Computed values

Sr2PbO4-type cadmium orthostannate (0 1 0), 14.9 Å thick film by DFT (PBEsol) => nearest-neighbor distance averaged over all atoms 2.112 angstrom, film thickness (nucleus to nucleus) 13.63 angstrom, minimum distance between any two atoms 2.048 angstrom
AlSe in C2/m, sheet, 5 layers by r2SCAN+D3(BJ) => nearest-neighbor distance averaged over all atoms 2.448 angstrom, thickness between the outermost atoms 25.49 angstrom, mean spacing of neighbouring layers 5.583 angstrom
Ni2 Pd1 Pt1 (1 1 0) in Pmmm, 6.5 Å thick film by DFT (PBE) => nearest-neighbor distance averaged over all atoms 2.590 angstrom, film thickness (nucleus to nucleus) 4.402 angstrom, minimum distance between any two atoms 2.566 angstrom
Ag1 Cs2 F4 (0 0 1) in I4/mmm, 7.4 Å thick film by DFT (PBE) => nearest-neighbor distance averaged over all atoms 2.474 angstrom, film thickness (nucleus to nucleus) 4.364 angstrom, minimum distance between any two atoms 2.182 angstrom
ordered FeS0.5Se0.5 in P4mm, two-dimensional crystal, 2 monolayers by rev-vdW-DF2 (remark: doubtful) => nearest-neighbor distance averaged over all atoms 2.194 angstrom, thickness between the outermost atoms 7.850 angstrom, mean spacing of neighbouring layers 5.237 angstrom
WC-type molybdenum mononitride (11-20), 4.3 Å thick film by DFT (PBEsol) => nearest-neighbor distance averaged over all atoms 2.071 angstrom, film thickness (nucleus to nucleus) 2.680 angstrom, minimum distance between any two atoms 2.043 angstrom
Bi2PCl2I in Pmn21, sheet, 1 layer by PBE+D3(BJ) => nearest-neighbor distance averaged over all atoms 2.743 angstrom, thickness between the outermost atoms 8.606 angstrom, lattice parameter along the a axis 4.099 angstrom, cell length b 8.179 angstrom
Mn1 P2 S5 Se1 Sn1, two-dimensional crystal by DFT (LDA) => nearest-neighbor distance averaged over all atoms 2.179 angstrom, thickness between the outermost atoms 3.402 angstrom, lattice parameter along the a axis 6.219 angstrom, cell length b 6.257 angstrom, nearest-neighbor distance averaged over S atoms 2.036 angstrom, nearest-neighbor distance averaged over Se atoms 2.203 angstrom
CePtSi2 in Cmcm, (001) surface, 4.2 Å film by DFT (PBE) => nearest-neighbor distance averaged over all atoms 2.590 angstrom, film thickness (nucleus to nucleus) 2.350 angstrom, minimum distance between any two atoms 2.345 angstrom
Re1 Ru1 Ti2 (1 1 0) in Fm-3m, 4.4 Å thick film by DFT (PBE) => nearest-neighbor distance averaged over all atoms 2.542 angstrom, film thickness (nucleus to nucleus) 2.076 angstrom, minimum distance between any two atoms 2.538 angstrom
ordered In0.5Al0.5N (1 1 0) in I-42d, 6.6 Å thick film by DFT (PBEsol) => nearest-neighbor distance averaged over all atoms 1.903 angstrom, film thickness (nucleus to nucleus) 5.329 angstrom, minimum distance between any two atoms 1.800 angstrom
Ga2Al3As5, (100) film, about 8 Å thick ({110} on the underlying cubic axes), with P for the outermost As by DFT (PBE) => nearest-neighbor distance averaged over all atoms 2.394 angstrom, thickness between the outermost atoms 6.304 angstrom, separation between a replacement atom and the closest atom in the rest of the thin film 2.366 angstrom
GeSb2Se2Te2 in R-3m, (10-11) surface, 11.0 Å film by DFT (PBEsol) => nearest-neighbor distance averaged over all atoms 2.713 angstrom, film thickness (nucleus to nucleus) 11.03 angstrom, minimum distance between any two atoms 2.509 angstrom
As1 Ga1 Ni1 Pd1 (1 0 0) in Pmn21, 5.2 Å thick film by DFT (r2SCAN) => nearest-neighbor distance averaged over all atoms 2.361 angstrom, film thickness (nucleus to nucleus) 3.478 angstrom, minimum distance between any two atoms 2.288 angstrom
Ti2Co2NiSi4 in P3m1, (11-20) surface, 7.5 Å film by DFT (PBEsol) => nearest-neighbor distance averaged over all atoms 2.299 angstrom, film thickness (nucleus to nucleus) 5.756 angstrom, minimum distance between any two atoms 2.263 angstrom
Ga1 Pd2 Sb1, (100)-oriented slab, ≈7-Å-thick layer with the outermost Sb substituted by As, indices in the ordered crystal's lattice basis by DFT (PBEsol) => nearest-neighbor distance averaged over all atoms 2.482 angstrom, thickness between the outermost atoms 6.135 angstrom, separation between a replacement atom and the closest atom in the rest of the thin film 2.423 angstrom
ordered SnS0.5Se1.5 in Pm, two-dimensional crystal, 2 monolayers by PBE+D3(BJ) => nearest-neighbor distance averaged over all atoms 2.665 angstrom, thickness between the outermost atoms 9.204 angstrom, mean spacing of neighbouring layers 5.981 angstrom
tetragonal β-bismuth trioxide (0 0 1), 5.5 Å thick film by DFT (PBEsol) => nearest-neighbor distance averaged over all atoms 2.115 angstrom, film thickness (nucleus to nucleus) 4.839 angstrom, minimum distance between any two atoms 2.087 angstrom
silver aluminium telluride (11-20) in R-3m, 4.1 Å thick film by DFT (PBE) => nearest-neighbor distance averaged over all atoms 2.637 angstrom, film thickness (nucleus to nucleus) 3.344 angstrom, minimum distance between any two atoms 2.629 angstrom
Co6 Mo1 Si6 (10-11) in P6/mmm, 7.3 Å thick film by DFT (PBE) => nearest-neighbor distance averaged over all atoms 2.322 angstrom, film thickness (nucleus to nucleus) 5.925 angstrom, minimum distance between any two atoms 2.243 angstrom
TaSSe in R3m, sheet, 4 layers by PBE+D3(BJ) => nearest-neighbor distance averaged over all atoms 2.511 angstrom, thickness between the outermost atoms 21.68 angstrom, mean spacing of neighbouring layers 6.141 angstrom
Ag1 Li2 Pd1 (1 1 0) in Fm-3m, 4.2 Å thick film by DFT (LDA) => nearest-neighbor distance averaged over all atoms 2.630 angstrom, film thickness (nucleus to nucleus) 2.830 angstrom, minimum distance between any two atoms 2.623 angstrom
paraguanajuatite (bismuth triselenide), two-dimensional crystal, 3 monolayers by PBE+D3(BJ) => nearest-neighbor distance averaged over all atoms 2.904 angstrom, thickness between the outermost atoms 26.04 angstrom, mean spacing of neighbouring layers 9.512 angstrom
MgZrO3 in R-3 by DFT (PBE) (remark: doubtful) => nearest-neighbor distance averaged over all atoms 2.051 angstrom, c-axis length 14.26 angstrom